Calculated properties

Compound, Symmetry, System, Functional, Calculated band gap [eV]
C₂H₇N₃O₂, "P1̄, #2", "ε_biax = +2.4% in the (010) plane, all other strains zero", rVV10, 3.5